First-principles data

formula	space group	case	theory	calculated bandgap energy [eV]
ordered Hf0.75Ti0.25O2	#115	constrained to the Hf3ZrO8 lattice	HSE06 hybrid DFT	3.64
CrMgRbCl6	#149	constrained to the RbMgCrBr6 lattice	M08-HX	6.82